Task: estimate the r2SCAN+rVV10 result for ScY2LaSb4 (No. 10).
Answer: mean atoms-in-molecules (AIM) basin volume for La 22.9 Å^3, mean atoms-in-molecules (AIM) basin volume for Y 17.0 Å^3, mean atoms-in-molecules (AIM) basin volume for Sc 13.2 Å^3 and mean atoms-in-molecules (AIM) basin volume for Sb 42.1 Å^3

Task: estimate the r2SCAN+rVV10 result for RbTl2NbBr8 (P2/m).
Answer: average electron effective mass 2.10 m_0

Q: What does r²SCAN give for FeV2Ti (No. 71)?
A: The g(EF) is 0.54 per eV per atom.

Q: What does r²SCAN give for SrTe3O8 (C2/c)?
A: The energy above the convex hull is 0.0 meV atom⁻¹, the cohesive energy Ec is 4.15 eV atom⁻¹, the density ρ is 5.71 g/cm^3 and the E_form (SOC) is -1.519 eV atom⁻¹.

Task: estimate the r²SCAN result for Ge (No. 96).
Answer: ΔE(VB1–VB2) 0.01 eV

Q: What does r²SCAN give for CoSbTe (Pmn21)?
A: The ε′(633 nm) is 18 and the imaginary part of the dielectric function at 633 nm is 23.

Q: What does r2SCAN+rVV10 give for AgBaSe2 (No. 129)?
A: The average Bader charge of Ag is 0.23 e, the average Bader charge of Ba is 1.40 e and the average Bader charge of Se is -0.81 e.

Q: What does r²SCAN give for InRh2Y2 (No. 15)?
A: The reflectivity at 450 nm is 51 %, the reflectivity at 550 nm is 50 %, the reflectivity at 633 nm is 51 % and the reflectivity at 650 nm is 53 %.

Task: estimate the r²SCAN result for Ir3Rh3Np2 (No. 47).
Answer: bare plasma frequency ωpl 4.99 eV, root-mean-square Fermi velocity 4.15 ×10⁵ m/s, interconnect figure of merit ρλ 8.94 ×10⁻¹⁶ Ω m², smallest principal plasma frequency 4.10 eV, ωp,max 5.51 eV and electrical resistivity times electron mean free path (ρ·λ) for transport along the best axis 7.32 ×10⁻¹⁶ Ω m²

Q: What does r2SCAN+U+rVV10 give for VCdCl4 (No. 12)?
A: The electron effective mass m* (in-plane) is 0.43 m_0, the m*_DOS (electrons) is 0.48 m_0, the effective density of states for electrons at room temperature is 8.4e+18 cm⁻³, the energy distance to the next-lowest conduction band with the same spin orientation is 0.61 eV, the hole effective mass is 20 m_0 and the in-plane hole mass is 16 m_0.

Task: estimate the r²SCAN result for Ba2CaCu2 (P4/mbm).
Answer: mean interband ε″ (800–2500 nm) 36

Q: What does r²SCAN give for Al5W2 (No. 127)?
A: The Al–Al nearest-neighbor distance is 2.68 Å and the shortest W–Al bond length is 2.69 Å.